First-principles data

Calculations on a 5-layer stack of BN in Ab Ba Ac Ca Ac stacking (stacking notation starts at the bottom, capitals mark anions) with optB86b-vdW (remark: not checked against measurements) yield a unit-cell parameter frozen at the single-layer value of 2.510 Å, an interlayer binding energy per van der Waals gap of 25.41 meV Å⁻², an out-of-plane potential difference (top minus bottom, in vacuum) of 147.6 mV and an out-of-plane 2D polarisation (positive upwards) of 1.307 pC/m.

With rev-vdW-DF2, we obtain for a 4-layer stack of MoS2 in AbA BcB AbA BcB stacking (sites lettered from the bottom, anions in capitals) (remark: not checked against measurements) a unit-cell parameter frozen at the single-layer value of 3.163 Å, an interlayer binding energy per van der Waals gap of 22.65 meV Å⁻², an out-of-plane potential difference (top minus bottom, in vacuum) of -62.9 mV and an out-of-plane 2D polarisation (positive upwards) of -0.557 pC/m.

Calculations on a 5-layer stack of WS2 in AbA CaC AbA BcB CbC stacking (stacking notation starts at the bottom, capitals mark anions) with rev-vdW-DF2 (remark: not checked against measurements) yield a unit-cell parameter frozen at the single-layer value of 3.170 Å, an interlayer binding energy per van der Waals gap of 22.63 meV Å⁻², an out-of-plane potential difference (top minus bottom, in vacuum) of -61.3 mV and an out-of-plane 2D polarisation (positive upwards) of -0.543 pC/m.